First-principles data

Task: estimate the r²SCAN's bands fitted to HSE06's (with spin-orbit coupling) result for Ac2BiO2 (Cmce) (temperature: 300, bands: hse06, doping: 20).
Answer: band gap (+) or band overlap (−) of the band structure used, in HSE06 with SOC 0.22 eV

Q: What does r²SCAN+rVV10 give for Ge3TeSe2 (#156)?
A: The average volume per atom is 24.2 Å³/atom.

Q: What does r²SCAN+rVV10 give for K5SnP3 (#14)?
A: The average volume per atom is 29.6 Å³/atom.

Task: estimate the r²SCAN+U result for Ga2Ti3V2O12 (C2/m).
Answer: bulk elastic modulus 106 GPa